Simulation summary

According to DFT-HSE06, WZn$_{2}$Ga (space group P4/mmm, No. 123) has a density of states within about 0.2 eV of the Fermi energy of 0.423 states/eV per atom, a ⟨v$_{F}$⟩ of 5.432 10⁵ m/s, an isotropic shear modulus μ (Hill approximation) of 64.34 GPa, an E$_{Hill}$ of 169.5 GPa, an elastic constant C$_{11}$ of 207.8 GPa and an elastic constant C$_{12}$ of 128.1 GPa.
According to DFT-HSE06, WC-type hafnium monosulfide has a density of states within about 0.2 eV of the Fermi energy of 0.048 states/eV per atom.
According to DFT-HSE06, Ru$_{2}$Si (space group Fm$\bar{3}$m, No. 225) has a density of states within about 0.2 eV of the Fermi energy of 0.815 states/eV per atom and a ⟨v$_{F}$⟩ of 6.051 10⁵ m/s.
According to DFT-PBEsol, CuAuSn (space group R-3m) has a density of states within about 0.2 eV of the Fermi energy of 0.342 states/eV per atom, an unscreened plasma energy averaged over polarisation directions of 7.072 eV, a ħω_p,ab of 7.540 eV, a bare c-axis plasma frequency ω$_{p}$,c of 6.025 eV, a (ρλ)_avg over directions of 10.49 10⁻¹⁶ Ω m² and a bulk resistivity × MFP, basal plane of 9.464 10⁻¹⁶ Ω m².
According to DFT-HSE06, Sc$_{2}$O (space group P4/nmm, No. 129) has a density of states within about 0.2 eV of the Fermi energy of 0.548 states/eV per atom.
According to DFT-HSE06, HfCoNiSi$_{3}$ (space group R3m, No. 160) has a density of states within about 0.2 eV of the Fermi energy of 0.257 states/eV per atom, an isotropic shear modulus μ (Hill approximation) of 66.95 GPa, an E$_{Hill}$ of 177.7 GPa, an elastic constant C$_{11}$ of 274.2 GPa, an elastic constant C$_{12}$ of 112.3 GPa and an elastic constant C$_{13}$ of 124.5 GPa.
At the SOGGA11 level, TiCu$_{2}$ (space group P6/mmm, No. 191) shows a density of states within about 0.2 eV of the Fermi energy of 0.810 states/eV per atom and a ⟨v$_{F}$⟩ of 3.678 10⁵ m/s.
At the HISS level, HfRuNiZn (space group Pmmm, No. 47) shows a density of states within about 0.2 eV of the Fermi energy of 0.171 states/eV per atom and a ⟨v$_{F}$⟩ of 5.076 10⁵ m/s.
According to DFT (LDA), B11 TiAg (space group P4/nmm) (+0.8% uniaxial strain along [110]) has a density of states within about 0.2 eV of the Fermi energy of 0.505 states/eV per atom and a ⟨v$_{F}$⟩ of 3.651 10⁵ m/s.
According to DFT (LDA), corundum-type vanadium sesquioxide has a density of states within about 0.2 eV of the Fermi energy of 0.716 states/eV per atom, a spin polarization around the Fermi energy of 56.32 % and a largest on-site spin moment of 1.288 μB. In the lab, it shows an ordered moment of 1.2 μB (for V).
According to PBEsol+SOC, W$_{3}$Fe (space group Cmmm, No. 65) has a density of states within about 0.2 eV of the Fermi energy of 0.647 states/eV per atom, a largest on-site spin moment of 2.121 μB and a largest orbital moment magnitude on any atom of 0.144 μB.
According to DFT (LDA), ZrV$_{3}$ (space group Fm$\bar{3}$m, No. 225) has a density of states within about 0.2 eV of the Fermi energy of 1.855 states/eV per atom and a ⟨v$_{F}$⟩ of 3.292 10⁵ m/s.
According to DFT (LDA), W$_{3}$Al (space group Pm$\bar{3}$n, No. 223) has a density of states within about 0.2 eV of the Fermi energy of 0.407 states/eV per atom.
At the DFT-PBEsol level, AgAuCuSbTe4 (space group P222) shows a density of states within about 0.2 eV of the Fermi energy of 0.580 states/eV per atom, an isotropic shear modulus μ (Hill approximation) of 21.35 GPa, an E$_{Hill}$ of 56.22 GPa, a Poisson's ratio (Voigt–Reuss–Hill average) of 0.317, a longitudinal wave velocity of the polycrystalline aggregate of 3.141 km/s and a transverse acoustic velocity v$_{T}$ in polycrystalline form of 1.626 km/s.
According to TM, NbRu$_{2}$Ge (space group Fm$\bar{3}$m, No. 225) (lattice fixed to that of HfRu$_{2}$Ge) has a density of states within about 0.2 eV of the Fermi energy of 1.498 states/eV per atom and a ⟨v$_{F}$⟩ of 1.781 10⁵ m/s.
At the DFT-HSE06 level, LaCo$_{2}$SnSi (space group I4mm, No. 107) (lattice fixed to that of LaCo$_{2}$SiGe) shows a density of states within about 0.2 eV of the Fermi energy of 0.259 states/eV per atom.